{"compound": "Ga-Zn-O in the amorphous phase (Ga:Zn at. ratio 1:5)", "system": "Zn atom (bonded to 3 O; to 4 O without the defect; 2.02 Å from the defect) at an O vacancy (charge 0; the missing O was bonded to 4 Zn; nearest metals Zn at 1.6 Å, Zn at 1.7 Å, Zn at 1.7 Å, Zn at 2.0 Å and Zn at 3.1 Å)", "method": "HSE06 on r²SCAN geometries", "remark": "such values missed their lab check; a learned potential made the glass", "⁶⁷Zn quadrupole coupling C_Q (eQV_zz/h) [MHz]": 38.2}
{"compound": "reaction Ir(EtCp)(cod)* → Ir(EtCp)* + cod* on Ir(111) precovered with 0.6 (EtCp) per nm²", "system": "1.61 nm² cell, cod: 1,5-cyclooctadiene", "method": "harmonic transition-state theory on rev-vdW-DF2", "remark": "this method missed its lab check on clean surfaces' barriers; a lower path, on which other bonds change too, may exist; DFT didn't follow the whole path; may be too fast, as any rise to the separated fragments isn't counted", "log10 kf(200 °C) in s⁻¹": -6.1, "log10 kf(300 °C) in s⁻¹": -2.6, "log10 kf(400 °C) in s⁻¹": -0.2, "log10 of the reactive sticking coefficient at 300 °C, neglecting site blocking by the layer": -9.7}
{"compound": "elementary step Hf(NH)Br₃* → HfBr₃* + NH* on HfN(100) with mixed Hf/N termination", "method": "harmonic transition-state theory on r²SCAN+rVV10//rev-vdW-DF2", "remark": "the same calculation in rev-vdW-DF2 missed its lab check on barriers; only an estimate, as no saddle converged", "log10 kf(200 °C) in s⁻¹": -14.2, "log10 kf(300 °C) in s⁻¹": -9.5, "log10 kf(400 °C) in s⁻¹": -6.3, "lg(k_rev/s⁻¹) at 300 °C, site-normalised, unit coverages": 8.9}
{"compound": "NH₂NH adsorbed on (111)-oriented rhodium after prior adsorption of 1.3 C₅H₅ groups per nm²", "system": "1.57 nm² cell", "method": "rev-vdW-DF2", "remark": "this method missed its lab check on clean surfaces; the clean surface's cell may differ in width", "change in E_ads with respect to the pristine surface (positive = less strongly bound) [eV]": 0.23}
{"compound": "slab model of the orthorhombic Pbcn HfO₂ (101) surface (free-standing, 8 cation layers)", "system": "indexed on a 4.9 × 5.7 × 5.2 Å cell, with 2 H2O taken up on each face per 41 Å² cell", "method": "LDA on r²SCAN+rVV10 geometries", "remark": "not checked against measurements; sensitive to the arrangement of H", "magnitude of the vacuum potential step across the slab [eV]": 0.00}
{"compound": "WN", "space_group": "Pm-3m", "system": "Sn migration by the interstitial mechanism", "method": "RPBE on r²SCAN geometries", "remark": "not checked against measurements; a lower path may be missing", "migration barrier in all three dimensions [eV]": 5.12, "transition-state solution energy of Sn, highest saddle, vs. elemental bulk Sn [eV]": 10.00}
{"compound": "a single Al adatom on Al(111) with Pb in a quarter of its top layer", "method": "transition-state theory on PBEsol", "remark": "not checked against measurements; the adatom is metastable, as it's lower once it enters or rearranges the surface; the added element's arrangement is assumed; the prefactor is assumed, and may be tenfold off", "atomic exchange rate per path, adatom with surface atom, at 25 °C [s⁻¹]": 1200, "atomic exchange rate per path, adatom with surface atom, at 100 °C [s⁻¹]": 130000, "atomic exchange rate per path, adatom with surface atom, at 250 °C [s⁻¹]": 3.1e+07, "atomic exchange rate per path, adatom with surface atom, at 400 °C [s⁻¹]": 7e+08}
{"compound": "ZrO₂ on Al₂O₃ (both amorphous)", "system": "O atom (bonded to 3 Zr at 2.07 to 2.15 Å; 2.0 Å from the defect's centre; 3.9 Å into the amorphous ZrO2 from the interface) at an O vacancy (charge +2; 5.7 Å into the amorphous ZrO2 from the interface) in a stack", "method": "PBEsol ΔSCF on HSE06 geometries", "remark": "atoms' shifts narrowly missed their lab check; one small model of the interface; includes a wider rearrangement of the stack", "O 1s BE shift vs. the same atom without the defect [eV]": 1.08, "initial-state contribution to the O 1s core-level shift relative to the same atom without the defect [eV]": 1.08, "final-state component of the O 1s CLS vs. the same atom in the defect-free cell [eV]": 0.00}